Task: estimate the r2SCAN+rVV10 result for C26H32N2O8 (space group P-1).
Answer: bulk modulus K 13 GPa

Q: What does r2SCAN give for Fe2CaAsN (space group Cmcm)?
A: The bulk modulus K is 106 GPa.

Task: estimate the r2SCAN result for Sn3AgPd4Ca2 (space group P-4m2).
Answer: small-sphere absorption in water over the 400–700 nm range 34 μm²/μm³ and small-sphere absorption in water over the 700–1350 nm range 4.6 μm²/μm³

Task: estimate the r2SCAN result for IrRuCoW (space group Pmmm).
Answer: first-neighbor distance r(Co–Ir) 2.65 Å and first-neighbor distance r(W–Ru) 2.65 Å

Task: estimate the r2SCAN result for alpha-AlBaF5.
Answer: Vzz(Ba) -4.14 ×10²¹ V/m², electric field gradient asymmetry η at the barium nucleus 0.65, modulus of the barium nuclear quadrupole coupling e²Qq/h 23.6 MHz, highest ν_NQR(Ba) 12.6 MHz, Vzz(Al) -1.46 ×10²¹ V/m² and electric field gradient asymmetry η at the aluminum nucleus 0.13

Q: What does r2SCAN give for ZnTm2BaO5 (space group Pnma)?
A: The electron DOS mass mde is 0.81 m0, the conduction band effective density of states Nc at 300 K is 1.8e+19 cm^-3, the E_CB2 − E_CB1 is 0.04 eV, the hole effective mass mh* is 1.1 m0, the density of states effective mass of holes is 1.8 m0 and the Nv at 300 K is 6.1e+19 cm^-3.

Q: What does r2SCAN+rVV10 give for YSc5Sb6 (space group C2/m)?
A: The average Bader charge of Y is 1.70 e, the average Bader charge of Sc is 1.59 e and the average Bader charge of Sb is -1.60 e.

Task: estimate the r2SCAN result for Ca3Ga4Ge6 (space group C2/m).
Answer: Ge 4p orbital occupancy per atom 3.1 and occupied Ge 4p band center relative to the Fermi level -3.24 eV